First-principles data

Q: What does r2SCAN+rVV10 give for tricarbonyl(2,3-dimethylbutadiene)ruthenium adsorbed on β-Si3N4(0001) surface terminated with 6.0 OH nm⁻² and 6.0 NH nm⁻² (1.50 nm² periodic slab model) (remark: the slab has a lower form)?
A: The d(O_ads–H_surf), shortest is 2.27 angstrom and the Q_Bader(adsorbate) is 0.00 e.

Q: What does r2SCAN+rVV10 give for MoO2Br2 adsorbed on a full inhibitor layer of aniline (bound by aniline + OH* → C6H6N* + H2O; 4.5 per nm²), less one molecule per cell, on a-Al2O3 with an OH site density of 7.2 sites/nm² (1.11 nm² periodic slab model) (remark: one patch of a glass that a learned potential made; the slab has a lower form)?
A: The d(O_ads–H_surf), shortest is 1.99 angstrom, the d(Mo_ads–O_surf), shortest is 2.24 angstrom, the d(Br_ads–Al_surf), shortest is 2.62 angstrom, the Mo height of the precursor above the pristine layer's top heavy atom is -2.8 angstrom and the Q_Bader(adsorbate) is -0.20 e.

Task: estimate the r2SCAN+rVV10 result for MoO2Cl2 adsorbed on a full inhibitor layer of (dimethylamino)trimethylsilane (bound by SiMe3(NMe2) + H* → SiC3H9* + C2H7N; 2.5 per nm²), less one molecule per cell, on hydroxylated α-cristobalite SiO2(101) (4.9 single silanols/nm²) (1.63 nm² periodic slab model).
Answer: d(O_ads–H_surf), shortest 1.93 angstrom, d(Mo_ads–O_surf), shortest 2.33 angstrom, Mo height of the precursor above the pristine layer's top heavy atom -0.7 angstrom and Q_Bader(adsorbate) -0.06 e

Task: estimate the r2SCAN+rVV10 result for tricarbonyl(1,3-cyclohexadiene)ruthenium adsorbed on Cu2O(100) model of the Cu native oxide, with 5.6 bridging OH sites per nm² (1.43 nm² periodic slab model).
Answer: d(O_ads–H_surf), shortest 2.20 angstrom and Q_Bader(adsorbate) -0.02 e